Within r²SCAN, α-Y<sub>2</sub>TiO<sub>5</sub>(110) is found to have a γ<sub>surf</sub> of 1.1 J m⁻².
Lu<sub>7</sub>HfW<sub>11</sub>SbO<sub>48</sub> (P1, #1) was studied in r²SCAN, where its D<sub>calc</sub> equals 8.23 g/cm³, its E<sub>hull</sub> (compound itself excluded from the hull) equals 19 meV per atom and its cohesive energy equals 6.64 eV/atom.
KNbO<sub>3</sub> (P2/c, #13) was studied in r²SCAN, where its net spin moment equals 0.0 μB/atom.
Within r²SCAN, Si<sub>40</sub>C<sub>39</sub> (I-4, #82) is found to have a shear modulus of 188 GPa and an elastic modulus of 439 GPa.